DFT results

We ran HISS on a (110) slab of CoPtCu2 (P4mm) (film thickness 5.6 Å) and found that its computed band gap is 0.0 eV.

We ran HSE06+D3(BJ) on BaCdPCl (R3m) and found that its computed band gap is 2.0 eV.

We ran revTPSS on a (11-20) slab of HgMgTe2 (R3m) (film thickness 9.2 Å) and found that its computed band gap is 1.5 eV.

When the (11-20) surface of CsScGeBr6 (P312) (10.5 Å film) is calculated with HSE, the computed band gap is 3.9 eV.

We ran revM11 on In4AlP3Sb2 (Imm2) and found that its computed band gap is 5.4 eV.

We ran LDA (VWN) on NpP (Pm-3m) and found that its computed band gap is 0.0 eV.

We ran r²SCAN on a (110) slab of MgZr2Ir3 (P4/mmm) (film thickness 9.3 Å) and found that its computed band gap is 0.0 eV.

We ran WC on a (101) slab of La6Sn3O2 (I4/mmm) (film thickness 4.8 Å) and found that its computed band gap is 0.0 eV.

We ran HSE12s on Ga7Al3 (C2/m) and found that its computed band gap is 0.0 eV.

We ran r²SCAN-L on a (100) slab of HfGa2 (Cmmm) (film thickness 7.9 Å) and found that its computed band gap is 0.0 eV.

We ran optPBE-vdW on the (100) surface of BaCaPt (P4/nmm) (7.1 Å film) and found that its computed band gap is 0.0 eV.

We ran GGA-PBEsol on a (110) slab of Ti8Nb (I4/mmm) (film thickness 6.1 Å) and found that its computed band gap is 0.0 eV.

When YRh2Zn2 (P4/mbm) is calculated with HSE12, the computed band gap is 0.0 eV.

When CsK2Br3 (P-3m1) is calculated with r²SCAN+rVV10, the computed band gap is 4.8 eV.

We ran HSEsol on the (110) surface of Mg2NF (I41/amd) (8.9 Å film) and found that its computed band gap is 1.9 eV.

We ran PBEsol+DMFT on a (100) slab of Fe4Pt2Pd2Ni (C2/m) (film thickness 10.7 Å) and found that its computed band gap is 0.0 eV.